Within r2SCAN, In3PtRhY3Ge (P-6) is found to have an EFG Vzz (Pt) of 32.9 ×10²¹ V/m² and a Pt-site field-gradient asymmetry parameter of 0.00.